Simulation summary

monoclinic Ca2Sb4Sc3 in P21/c was studied in r2SCAN+rVV10, where its 3d-projected local density of states at the Fermi level per eV per calcium atom equals 0.28, its 3d-projected local density of states at the Fermi level per eV per scandium atom equals 0.97, its 5s-projected local density of states at the Fermi level per eV per antimony atom equals 0.004 and its 5p-projected local density of states at the Fermi level per eV per antimony atom equals 0.050.

tetragonal EuMgPb2 in P4/mmm was studied in DFT-r2SCAN, where its formation energy equals -0.46 eV atom⁻¹.

rhombohedral La2NiRh3 in R-3m was studied in DFT-r2SCAN, where its ε′(633 nm) equals -5.6 and its imaginary permittivity ε″ at 633 nm equals 25.

Within r2SCAN+rVV10, trigonal Cl6KOsRb in P312 is found to have a formation energy of -1.38 eV atom⁻¹.

BaRh6Bi4 in P-6m2 was studied in DFT-r2SCAN, where its ρλ product along the least favorable axis equals 25.3 ×10⁻¹⁶ Ω m².

Au3Zn5 in C2/m was studied in DFT-r2SCAN, where its ε″ (interband, 3 eV) equals 10 and its ε″ (interband, 5 eV) equals 3.3.

Within r2SCAN+rVV10 shifted to the HSE06 gap, monoclinic Mg(SCN)2·4H2O in P21/c is found to have a principal index of refraction at λ = 589 nm with vibration direction 4° from c of 1.54, a 589 nm index of refraction with vibration direction approximately normal to (100) of 1.72 and a refractive index nb at 589 nm of 1.85.

Within DFT-r2SCAN, orthorhombic Au3SbSr2 in Fmmm is found to have an ε′(633 nm) of -2.8 and an imaginary permittivity ε″ at 633 nm of 15.

TlBa2YS5 in Cmc21 was studied in r2SCAN+rVV10, where its 6s orbital population per Tl atom (occupied states) equals 1.2, its normalized first moment of the occupied Tl 6s projected density of states about the VBM equals -6.34 eV, its 6p orbital population per Tl atom (occupied states) equals 1.5, its 5p orbital population per Ba atom (occupied states) equals 6.0, its normalized first moment of the occupied Ba 5p projected density of states about the VBM equals -11.62 eV and its 4d orbital population per Y atom (occupied states) equals 1.8.

RbSeBr3 in P1 was studied in r2SCAN+rVV10, where its effective mass of holes at an angle of 13° to [110] equals 3.2 m0, its effective mass of holes at an angle of 7° to [101] equals 5.5 m0 and its effective mass of holes at an angle of 6° to [011] equals 20 m0.

Within DFT-r2SCAN, tetragonal CrIr3La2P4 in P-4m2 is found to have a DOS(EF) (with SOC) of 0.35 per eV per atom and a SOC-corrected cohesive energy of 5.50 eV atom⁻¹.

Mg15Ag in P-6m2 was studied in DFT-r2SCAN, where its nearest-neighbour bond length d(Mg–Ag) equals 3.06 Å and its distance between nearest magnesium atoms equals 3.09 Å.